compound & symmetry & system & theory & remark & metastable charge-state transition level (0/-1) referenced to the VBM [eV] \\
\hline
o-HfO$_2$ & Pca2$_1$ & Si-for-Hf substitution complexed with a Hf vacancy & PBE0 & the host may rearrange around Si_Hf–v_Hf(0) & 2.17 \\